| formula | space group | case | functional | result |
|---|---|---|---|---|
| ScAlZrO5 | Amm2 | at 6 GPa | DFT-PBEsol | mean atomic volume 11.8 Å³/atom |
| Mn2P2S3Se3 | R3, rhombohedral | (0001) plane strained biaxially by +3% | vdW-DF-cx | magnetization M 0.00 μB per atom |
| In2Ga2AlAs5 | Cm | +1.5% uniaxial strain along [001] | PBE+D3(BJ) | calculated VBM–CBM gap 0.16 eV |
| GaSc3YN5 | Cm, monoclinic | - | DFT-PBEsol | mean atomic volume 11.6 Å³/atom |